Simulation summary

Calculations on an In atom (bonded to 4 O at 2.02 to 2.10 Å) in amorphous InGaZnO4 of low density (4.75 g/cm³) (defect-free, quenched sample 4) with r2SCAN (remark: such values missed their lab check, which had only other elements; a learned potential made the glass) yield a ¹¹⁵In NQCC (C_Q) of 340 MHz and a quadrupole asymmetry parameter η of 0.72.